First-principles data

Formula	Case	Functional	Remark	(+1/0) charge transition level above the VBM of 4H-SiC [eV]
near-interfacial H_i defect in the SiO₂-on-4H-SiC(11̄00) structure	2.9 Å into the 4H-SiC from interface 1, bonded to 1 C + 1 Si at charge +1, bonded to 3 Si at charge -1	r²SCAN	one site in one model; a metastable level in HSE06; the same calculation in HSE06 missed its lab check	2.00